DFT results

We ran r2SCAN meta-GGA on ZnIrRuNb in F-43m and found that its interband ε2 (0.5 eV) is 24, its interband ε2 (0.75 eV) is 22, its interband ε2 (1 eV) is 22, its interband ε2 (1.25 eV) is 25, its interband ε2 (1.5 eV) is 28 and its interband ε2 (2 eV) is 30. When CuTi<sub>3</sub> in P4/mmm is calculated with r2SCAN meta-GGA, the interband ε2 (0.5 eV) is 74, the interband ε2 (0.75 eV) is 51, the interband ε2 (1 eV) is 53, the interband ε2 (1.25 eV) is 42, the interband ε2 (1.5 eV) is 37 and the interband ε2 (2 eV) is 17. We ran r2SCAN meta-GGA on ZrVAl in P4mm and found that its interband ε2 (0.5 eV) is 51, its interband ε2 (0.75 eV) is 52, its interband ε2 (1 eV) is 46, its interband ε2 (1.25 eV) is 33, its interband ε2 (1.5 eV) is 29 and its interband ε2 (2 eV) is 25. When Bi<sub>3</sub>ZnBa in Pmn2<sub>1</sub> is calculated with r2SCAN+rVV10, the interband ε2 (0.5 eV) is 55, the interband ε2 (0.75 eV) is 47, the interband ε2 (1 eV) is 38, the interband ε2 (1.25 eV) is 28, the interband ε2 (1.5 eV) is 26 and the interband ε2 (2 eV) is 17. When BiTb<sub>2</sub>O<sub>2</sub> in I4/mmm is calculated with r2SCAN meta-GGA, the interband ε2 (3 eV) is 1.4 and the interband ε2 (5 eV) is 8.8. When Pd<sub>4</sub>RhLa<sub>2</sub>Sb<sub>3</sub> in P-4m2 is calculated with r2SCAN meta-GGA, the interband ε2 (3 eV) is 10 and the interband ε2 (5 eV) is 7.6. We ran r2SCAN meta-GGA on Al<sub>8</sub>ZrHf<sub>3</sub> in P3m1 and found that its interband ε2 (0.5 eV) is 62, its interband ε2 (0.75 eV) is 43, its interband ε2 (1 eV) is 41, its interband ε2 (1.25 eV) is 43, its interband ε2 (1.5 eV) is 30 and its interband ε2 (2 eV) is 25. When In<sub>5</sub>Pd<sub>2</sub>La in Immm is calculated with r2SCAN meta-GGA, the interband ε2 (3 eV) is 13 and the interband ε2 (5 eV) is 6.2. When Sc8As3PSe3 in R-3m is calculated with r2SCAN meta-GGA, the interband ε2 (0.5 eV) is 39, the interband ε2 (0.75 eV) is 21, the interband ε2 (1 eV) is 17, the interband ε2 (1.25 eV) is 9.6, the interband ε2 (1.5 eV) is 7.4 and the interband ε2 (2 eV) is 4.2. We ran r2SCAN meta-GGA on TiZrCSe in P6<sub>3</sub>mc and found that its interband ε2 (0.5 eV) is 47, its interband ε2 (0.75 eV) is 41, its interband ε2 (1 eV) is 35, its interband ε2 (1.25 eV) is 28, its interband ε2 (1.5 eV) is 18 and its interband ε2 (2 eV) is 9.8. We ran r2SCAN meta-GGA on Nb<sub>7</sub>Zr in R-3m and found that its interband ε2 (3 eV) is 18 and its interband ε2 (5 eV) is 18. When Cu<sub>7</sub>Mg<sub>2</sub>Ca<sub>3</sub> in R-3m is calculated with r2SCAN meta-GGA, the interband ε2 (3 eV) is 5.5 and the interband ε2 (5 eV) is 4.4. When Rh<sub>12</sub>Y<sub>2</sub>Si<sub>7</sub> in P-3 is calculated with r2SCAN meta-GGA, the interband ε2 (3 eV) is 12 and the interband ε2 (5 eV) is 8.1. When AlGa<sub>2</sub>Ru<sub>3</sub> in Cmmm is calculated with r2SCAN meta-GGA, the interband ε2 (0.5 eV) is 39, the interband ε2 (0.75 eV) is 13, the interband ε2 (1 eV) is 6.2, the interband ε2 (1.25 eV) is 3.3, the interband ε2 (1.5 eV) is 2.0 and the interband ε2 (2 eV) is 3.2. When PtYP in P6<sub>3</sub>/mmc is calculated with r2SCAN meta-GGA, the interband ε2 (0.5 eV) is 17, the interband ε2 (0.75 eV) is 26, the interband ε2 (1 eV) is 17, the interband ε2 (1.25 eV) is 18, the interband ε2 (1.5 eV) is 17 and the interband ε2 (2 eV) is 12. We ran r2SCAN meta-GGA on Rh<sub>7</sub>Sc<sub>3</sub>P<sub>4</sub> in C2/m and found that its interband ε2 (3 eV) is 16 and its interband ε2 (5 eV) is 8.3.